ωB97M-V//ωB97X-D3(BJ) run on bond scission in a free V(NH2)3 molecule to form V(NH2)2 and NH2 (remark: not checked against measurements) finished: dissociation energy at 0 K = 3.40 eV
r2SCAN-D4//ωB97X-D3(BJ) run on gas-phase dissociation Zr(OMe) → Zr + OCH3 (remark: not checked against measurements; an atom's spin-orbit lowering may be too small) finished: dissociation energy at 0 K = 4.69 eV
ωB97M-V//ωB97X-D3(BJ) run on the gas-phase dissociation Ta(NtBu)H3 → Ta(NtBu)H2 + H (remark: not checked against measurements) finished: dissociation energy at 0 K = 3.41 eV
B2GP-PLYP-D3(BJ)//ωB97X-D3(BJ) run on the gas-phase dissociation GeCl2(NEt2) → GeCl2 + NEt2 (remark: not checked against measurements) finished: dissociation energy at 0 K = 1.31 eV
ωB97M-V//ωB97X-D3(BJ) run on vapor-phase elimination of atomic Cl from AlCl2(NSi2H6) to give AlCl(NSi2H6) (remark: not checked against measurements) finished: dissociation energy at 0 K = 5.12 eV
CCSD(T)//ωB97X-D3(BJ) run on vapor-phase elimination of atomic Br from PO2Br to give PO2 (remark: not checked against measurements) finished: dissociation energy at 0 K = 2.78 eV
B2GP-PLYP-D3(BJ)//ωB97X-D3(BJ) run on the gas-phase dissociation SeCl(NEtMe) → SeCl + NEtMe (remark: not checked against measurements) finished: dissociation energy at 0 K = 2.35 eV
ωB97M-V//ωB97X-D3(BJ) run on gas-phase dissociation BH(NHMe)2 → B(NHMe)2 + H (remark: not checked against measurements) finished: dissociation energy at 0 K = 4.65 eV
CCSD(T)//ωB97X-D3(BJ) run on gas-phase dissociation aniline → C6H6N (SMILES [NH]c1ccccc1) + H (remark: not checked against measurements) finished: dissociation energy at 0 K = 3.88 eV
ωB97M-V//ωB97X-D3(BJ) run on vapor-phase elimination of atomic F from MnF3 to give MnF2 (remark: not checked against measurements) finished: dissociation energy at 0 K = 3.15 eV
PBE0-D3(BJ)//ωB97X-D3(BJ) run on the gas-phase dissociation Zn(SH) → Zn + SH (remark: not checked against measurements) finished: dissociation energy at 0 K = 1.32 eV
ωB97M-V//ωB97X-D3(BJ) run on bond scission in a free Ru(CO)4(PF3) molecule to form Ru(CO)3(PF3) and CO (remark: not checked against measurements) finished: dissociation energy at 0 K = 1.39 eV
r2SCAN-D4//ωB97X-D3(BJ) run on the gas-phase dissociation ZrCl4(OH2) → ZrCl4 + H2O (remark: not checked against measurements) finished: dissociation energy at 0 K = 0.61 eV
ωB97M-V//ωB97X-D3(BJ) run on gas-phase dissociation GeCl2(NEtMe) → GeCl2 + NEtMe (remark: not checked against measurements) finished: dissociation energy at 0 K = 1.12 eV
B2GP-PLYP-D3(BJ)//ωB97X-D3(BJ) run on vapor-phase elimination of atomic H from HOBr to give BrO (remark: not checked against measurements) finished: dissociation energy at 0 K = 4.09 eV
r2SCAN-D4//ωB97X-D3(BJ) run on bond scission in a free AlCl(SH) molecule to form AlCl and SH (remark: not checked against measurements) finished: dissociation energy at 0 K = 2.30 eV
ωB97M-V//ωB97X-D3(BJ) run on vapor-phase elimination of atomic F from CF3O to give COF2, parent molecule: trifluoromethoxy radical (remark: not checked against measurements) finished: dissociation energy at 0 K = 1.08 eV
r2SCAN-D4//ωB97X-D3(BJ) run on gas-phase dissociation Si(nPr)(OMe)2 → Si(OMe)2 + nPr (remark: not checked against measurements) finished: dissociation energy at 0 K = 1.62 eV
ωB97M-V//ωB97X-D3(BJ) run on the gas-phase dissociation Ir(acac)(cod) → Ir(cod) + acac, acac: acetylacetonato, cod: 1,5-cyclooctadiene (remark: not checked against measurements) finished: dissociation energy at 0 K = 5.15 eV
B2GP-PLYP-D3(BJ)//ωB97X-D3(BJ) run on the gas-phase dissociation SnMe3Et → SnMe2Et + CH3 (remark: not checked against measurements) finished: dissociation energy at 0 K = 2.92 eV
r2SCAN-D4//ωB97X-D3(BJ) run on vapor-phase elimination of atomic O from CrO2Cl to give CrOCl (remark: not checked against measurements) finished: dissociation energy at 0 K = 5.12 eV
B2GP-PLYP-D3(BJ)//ωB97X-D3(BJ) run on bond scission in a free Ni(CO)2 molecule to form Ni(CO) and CO (remark: not checked against measurements) finished: dissociation energy at 0 K = 2.08 eV
B2GP-PLYP-D3(BJ)//ωB97X-D3(BJ) run on gas-phase dissociation SiF2(NMe2) → SiF2 + NMe2 (remark: not checked against measurements) finished: dissociation energy at 0 K = 2.11 eV
B2GP-PLYP-D3(BJ)//ωB97X-D3(BJ) run on vapor-phase elimination of atomic H from MoHCl to give MoCl (remark: not checked against measurements) finished: dissociation energy at 0 K = 2.40 eV
ωB97M-V//ωB97X-D3(BJ) run on gas-phase dissociation Ti(NMe2)(OH)3 → Ti(OH)3 + NMe2 (remark: not checked against measurements) finished: dissociation energy at 0 K = 2.85 eV
r2SCAN-D4//ωB97X-D3(BJ) run on vapor-phase elimination of atomic F from WFCl to give WCl (remark: not checked against measurements; includes a large, rough spin-orbit shift; a ground state's spin is unsure) finished: dissociation energy at 0 K = 5.66 eV
CCSD(T)//ωB97X-D3(BJ) run on bond scission in a free Se(NH2)2 molecule to form Se(NH2) and NH2 (remark: not checked against measurements) finished: dissociation energy at 0 K = 2.33 eV
B2GP-PLYP-D3(BJ)//ωB97X-D3(BJ) run on the gas-phase dissociation CHF=CF → C2F2 + H, parent molecule: 1,2-difluorovinyl radical (remark: not checked against measurements) finished: dissociation energy at 0 K = 2.63 eV
PBE0-D3(BJ)//ωB97X-D3(BJ) run on gas-phase dissociation GaCl(NMe2)2 → Ga(NMe2)2 + Cl (remark: not checked against measurements) finished: dissociation energy at 0 K = 4.49 eV
CCSD(T)//ωB97X-D3(BJ) run on the gas-phase dissociation AgS → Ag + S (remark: not checked against measurements) finished: dissociation energy at 0 K = 2.22 eV
CCSD(T)//ωB97X-D3(BJ) run on gas-phase dissociation Ta(O)Me3 → TaMe3 + O (remark: not checked against measurements; a ground state's spin is unsure) finished: dissociation energy at 0 K = 8.72 eV
PBE0-D3(BJ)//ωB97X-D3(BJ) run on vapor-phase elimination of atomic I from SiClI to give SiCl (remark: not checked against measurements) finished: dissociation energy at 0 K = 2.98 eV